MgGeTi2O6 (space group R3) by TASK -> electron band mass 3.23 m₀
YInSc8Ga2N12 (space group C2/m) by DFT (PBEsol) -> electron band mass 0.25 m₀
GaAlSbAs (space group Pm) by DFT (r2SCAN) -> electron band mass 0.05 m₀
Sr2AlNbO6 (strontium aluminum niobate) (space group P4/mmm) by rSCAN (remark: doubtful) -> electron band mass 0.43 m₀
InSbSeTe2 (space group R3m) by r²SCAN+D3(BJ) (remark: doubtful) -> electron band mass 0.22 m₀
Nb4Co4SnPb3 (space group P-43m) by PW91 -> electron band mass 1.37 m₀
Mg3ZnSiGeO8 (space group P3m1) by DFT (PBEsol) -> electron band mass 0.36 m₀
WSSe (space group R3m) by PBE+D3(BJ) -> electron band mass 0.49 m₀
MnTaO4 (space group C2/m) by DFT (PBE) (remark: doubtful: the gap is so narrow that the bands may be inverted) -> electron band mass 2.36 m₀
InGaSSe (space group Cm) by PBEsol+D3(BJ) -> electron band mass 0.12 m₀
Ca2SiCO6 (space group R32) by PBEsol+D3 -> electron band mass 0.75 m₀
TiSi3C4 (space group P-43m) by DFT (PBEsol) -> electron band mass 0.45 m₀
MgCdZnTe3 (space group Imm2) by DFT (LDA) -> electron band mass 0.10 m₀
BaSrCu4O4 (space group I-4m2) by WC -> electron band mass 0.36 m₀
BaSrHfSnO6 (space group I-4) by DFT (PBEsol) -> electron band mass 0.37 m₀
SrMgSe2 (space group P4/mmm) by DFT (r2SCAN) (remark: doubtful) -> electron band mass 0.16 m₀
HfGe2N4 (space group Fd-3m) by BLYP -> electron band mass 0.70 m₀
Al3AsP2O12 (space group C2) by DFT (r2SCAN) -> electron band mass 0.82 m₀
Al5P3As2 (space group R3m) by DFT (PBE) -> electron band mass 0.34 m₀
Sr2ScVO6 (space group I4/m) by DFT (LDA) -> electron band mass 0.83 m₀
Na4Ta3SbO12 (space group P-1) by DFT (PBE) (remark: doubtful) -> electron band mass 0.46 m₀
Sb8Te7S5, 2D sheet by DFT (PBE) -> electron band mass 0.14 m₀
Sr4H4BrCl3 (space group I4mm) by DFT (PBE) -> electron band mass 0.57 m₀
PbScAlSnO6 (space group R3) by DFT (PBEsol) -> electron band mass 1.11 m₀
Tl4SeS3 (space group Fmm2) by optB86b-vdW -> electron band mass 0.27 m₀
GaTeCl (space group Pnnm), 2D sheet, number of layers: 2 by DFT (LDA) (remark: doubtful) -> electron band mass 0.24 m₀
Ge2SSe (space group P2_1/m) by DFT (LDA) -> electron band mass 0.25 m₀
HgSbSeS2, 2D sheet by GLLB-SC -> electron band mass 0.40 m₀
rhombohedral Bi2Se3 (space group R-3m), sheet, 2 layers by r²SCAN+D3(BJ) -> electron band mass 0.12 m₀
Zn4Cd4S4Se3Te (space group Pm) by DFT (PBE) -> electron band mass 0.09 m₀
Cu8O2SeS (space group F-43m) by r²SCAN+D4 -> electron band mass 0.56 m₀
Ga2TeSe (space group R3m) by DFT (PBE) (remark: doubtful: the gap is so narrow that the bands may be inverted) -> electron band mass 0.08 m₀